Computed values

VLaPb2O6 (Pmm2) by GGA-PBEsol -> energy of formation -2.14 eV per atom
Bi8Se3Te (P3m1) by r²SCAN+D3(BJ) -> energy of formation -0.16 eV per atom
NbTa5C6 (P-3m1) by WC (remark: doubtful: it includes the strain energy of another functional's geometry) -> energy of formation -0.66 eV per atom
CuCoW6 (Pm-3) by DFT-LDA (remark: doubtful: it includes the strain energy of another functional's geometry) -> energy of formation 0.20 eV per atom
ZrSiO4 (C2) by r²SCAN (remark: doubtful: it includes the strain energy of another functional's geometry) -> energy of formation -3.24 eV per atom [expt.: ZrSiO4 (phase not stated): formation enthalpy = -2033.4 kJ/mol (298 K)]
Ta3Si3C5 (Cm) by r²SCAN+rVV10 (remark: doubtful: it includes the strain energy of another functional's geometry) -> energy of formation 0.05 eV per atom
Co2CaSi2O8 (P1) by PBE+U -> energy of formation -2.50 eV per atom
ScGaO3 (Pm-3m) by MACE-MPA-0+D3(BJ) (machine-learned potential) -> energy of formation -2.25 eV per atom
Cd3SeTe2 (Cm), 44% unlike-species pairs, Cm ordering by PW91 (remark: doubtful: it includes the strain energy of another functional's geometry) -> energy of formation -0.48 eV per atom
Al2Bi2EuO7 (R32) by PBE+U -> energy of formation -2.63 eV per atom
SnZn2Se3 (Immm) by DFT-LDA -> energy of formation -0.38 eV per atom
CoZrSi2 (Pmn21) by GGA-PBE -> energy of formation -0.66 eV per atom